crystal & space group & method & result \\
\hline
O6 Ti1 Y3 & Cmc21, No. 36 & r2SCAN+U & ρ_calc 5.13 g cm⁻³; formation energy with respect to competing phases 63 meV/atom \\
Ge1 Mo9 & P-1, No. 2 & r2SCAN meta-GGA & ρ_calc 10.04 g cm⁻³; formation energy with respect to competing phases 55 meV/atom; atomization energy per atom 5.46 eV/atom; D(E_F) 0.49 per eV per atom \\
As3 Cr1 Fe3 & C2/m, No. 12 & r2SCAN+rVV10 & ρ_calc 7.06 g cm⁻³; atomization energy per atom 4.07 eV/atom; D(E_F) 0.422 per eV per atom \\
B1 Bi1 Mn1 Y2 & P4/mmm, No. 123 & r2SCAN+rVV10 & ρ_calc 6.72 g cm⁻³; formation energy with respect to competing phases 110 meV/atom; atomization energy per atom 4.78 eV/atom; D(E_F) 0.54 per eV per atom \\
Fe4Sc2O9 & R-3c & r2SCAN+U & ρ_calc 4.60 g cm⁻³; formation energy with respect to competing phases 52 meV/atom \\
BaSr3Ag4Bi4 & P-3m1 & r2SCAN+rVV10 & ρ_calc 7.62 g cm⁻³; formation energy with respect to competing phases 0 meV/atom; atomization energy per atom 3.30 eV/atom; D(E_F) 0.01 per eV per atom \\
SnGeSiS6 & P-1 & r2SCAN+rVV10 & ρ_calc 3.18 g cm⁻³; formation energy with respect to competing phases 67 meV/atom; atomization energy per atom 3.91 eV/atom \\
La1 Pd2 Ti4 & P42/mnm, No. 136 & r2SCAN meta-GGA & ρ_calc 6.46 g cm⁻³; formation energy with respect to competing phases 92 meV/atom; atomization energy per atom 4.75 eV/atom; D(E_F) 0.78 per eV per atom \\